Compound	Symmetry	System	Theory	Computed width of the largest electronic gap close to EF [eV]	Computed gap between the highest occupied and lowest unoccupied levels [eV]	Cell spin magnetic moment [μB]	max. atomic spin moment ms [μB]
SnGeS4	I-4	bismuth-for-germanium substitution (Bi_Ge), 1 out of 5	HSE06@PBE	1.425	0.757	1	0.113